First-principles data

| Formula | Symmetry | Functional | Result |
|---|---|---|---|
| C₁₄H₁₀CuN₂O₈ | #2 | r²SCAN+rVV10 | number of electrons in occupied 2p states per C atom 2.4; band center ε_2p − E_VBM of occupied C states -6.06 eV; number of electrons in occupied 2p states per O atom 4.7; band center ε_2p − E_VBM of occupied O states -4.00 eV |
| NaMnVS₃ | #2 | r²SCAN | closest Mn–S contact distance 2.26 Å; closest V–S contact distance 2.47 Å; closest Na–S contact distance 2.92 Å |
| PbDyAgCl6 | P-31c | r²SCAN+rVV10 | electron effective mass m* 0.96 mₑ |
| Ca4Pd3Zn | Pmm2 | r²SCAN | DOS at the Fermi level 0.48 per eV per atom |
| Ho₃Pd₄Ge₄ | #71 | r²SCAN | volume-normalized absorption cross section of a small nanosphere in water (400–700 nm) 13 μm²/μm³; volume-normalized absorption cross section of a small nanosphere in water (700–1350 nm) 6.0 μm²/μm³ |
| C₂₆H₃₂N₄NiO₄P₂S₄ | #2 | r²SCAN+rVV10 | Ni atomic magnetic moment μ(Ni) 1.49 μB |
| PrAu₂Si₂ | #139 | r²SCAN | shortest Si–Si distance 2.35 Å; closest Au–Si contact distance 2.57 Å; closest Pr–Si contact distance 3.28 Å |
| Ta6Ga5 | P63/mmc | r²SCAN | volume-normalized absorption cross section of a small nanosphere in water (400–700 nm) 12 μm²/μm³; volume-normalized absorption cross section of a small nanosphere in water (700–1350 nm) 4.4 μm²/μm³ |
| NiIr₂Ga₃ | #164 | r²SCAN | absolute value of the spin moment μS at the Ni site (SOC included) 0.36 μB |
| Sr₂AgO₂F₂ | #139 | r²SCAN | shear modulus μ 44.5 GPa; Young's modulus 115 GPa; ν 0.29; ρ 5.41 g/cm^3; bulk modulus B 86.0 GPa; elastic anisotropy index Aᵁ 1.0 |
| Sc₂FeGeC | #123 | HSE06 | calculated VBM–CBM gap 0.00 eV |
| K₂TlInTe₄ | #121 | HSE06 | calculated VBM–CBM gap 1.06 eV |